Q: What does Boltzmann equation in r²SCAN+U give for Ni34Mn3O40 in I4/mmm (remark: without scattering by spins)?
A: The directionally averaged κL at 300 K (BTE, r2SCAN+U) is 16.43 W m⁻¹ K⁻¹ and the average lattice thermal conductivity at 300 K for a grain size of 20 nm (r2SCAN+U) is 4.36 W m⁻¹ K⁻¹.

Task: estimate the r²SCAN+U result for W7FeLi11O28 in Cm.
Answer: atomic volume 12 Å³ per atom

Q: What does DFT-HSE06 give for In2AgAsS2 in I-4m2?
A: The κ_lat (a axis, 300 K, HSE06 BTE) is 3.23 W m⁻¹ K⁻¹, the lattice thermal conductivity along the b axis at 300 K from the Boltzmann transport equation with HSE06 is 3.23 W m⁻¹ K⁻¹, the lattice thermal conductivity along the c axis at 300 K (BTE, HSE06) is 1.58 W m⁻¹ K⁻¹, the phonon MFP at 50% of cumulative κL at 300 K from the HSE06 Boltzmann transport equation is 55.3 nm, the isotropic average of κl at 300 K in the absence of isotopic disorder (HSE06 Boltzmann transport calculation) is 2.69 W m⁻¹ K⁻¹ and the HSE06-BTE ratio of four-phonon to total scattering for heat-conducting modes at T = 300 K is 29.1 %.

Task: estimate the DFT-r2SCAN result for NiBF5 in C2/c.
Answer: ΔHf -2.7 eV per atom

Q: What does the Bethe-Salpeter equation for an X-ray absorption spectrum (on r²SCAN's bands) give for PtRb2Cl2F4 in I4/mmm?
A: The BSE absorption cross-section at the first Cl K-edge peak is 0.20 Mb.

Task: estimate the DFT-r2SCAN result for the (113) surface of TiMoAl6 in P4/mmm.
Answer: specific surface energy 1.8 J m-2

Task: estimate the DFT-PBEsol result for PtLa3Si2 in Pnma.
Answer: modulus of rigidity (G) 28 GPa and modulus of elasticity in tension 72 GPa

Q: What does DFT-r2SCAN give for PdNa2P in Cmcm?
A: The optical transmission window width above the lowest-energy plasmon is 0.00 eV, the width of the photon-energy range with indefinite permittivity is 0.42 eV, the CIELAB chroma C*ab is 11, the lightness index L* is 60, the color coordinate a* is 9 and the b* component in CIE L*a*b* color space is 5.

Task: estimate the DFT-r2SCAN result for Tc5Si3 in I4/mcm.
Answer: crystallographic density Dx 8.97 g/cc, decomposition energy (negative if stable) 24 meV atom⁻¹, crystal binding energy relative to isolated atoms 6.09 eV per atom and density of states at the Fermi energy 0.82 per eV per atom
Experiment gives Tc5Si3 (phase not stated) a density of 8.968 g/cm³ (X-ray).

Q: What does DFT-r2SCAN give for AlNb4C3 MAX phase?
A: The ratio of the second-largest to the largest principal plasma energy is 1, the solar absorptance of a flat surface is 45 %, the light transmittance τv of a layer of thickness 200 nm under daylight illumination is 0.00 %, the plasmonic quality factor −ε1/ε2 at 555 nm is 0.00, the optical reflectivity at a wavelength of 555 nm is 56 % and the polarised reflectance contrast ΔR at 555 nm is 7 points.

Task: estimate the r²SCAN with the gap of VASP's r²SCAN, with independent particles result for Cu2LuO4 in I41/a (gap: own, wavelength: 248, period: 100, width: 30, height: 150).
Answer: film RI at 248 nm 1.82 and film k at 248 nm 0.65

Q: What does the Bethe-Salpeter equation for an X-ray absorption spectrum (on r²SCAN's bands) give for IrSbS in Pca21?
A: The BSE absorption cross-section at the first S K-edge peak is 0.35 Mb.